Computed values

crystal  space group  case  method  surface energy γ [J/m2]
HInO2 (110)  Pmn21  13.6 Å thin film  MACE-MPA-0 (machine-learned potential)  0.8